First-principles data

crystal & space group & case & functional & result \\
\hline
tetragonal TaCoSi & P4/nmm, no. 129 & - & PET-OMat-S (machine-learned potential) & ΔE vs. F-43m order 482.7 meV per atom \\
trigonal Sn7Si2C3 & P3m1, no. 156 & at 6 gigapascals & GGA-PBEsol & density of states within about 0.4 eV of the Fermi energy 0.412 states/eV per atom \\
monoclinic TlAsP2O6 & P21, no. 4 & - & r²SCAN & theoretical direct band gap 4.071 eV \\
orthorhombic OsCl4 & Cmmm, no. 65 & +2% equibiaxial strain in (001) & LDA & magnetic moment per atom 0.0 Bohr magnetons per atom \\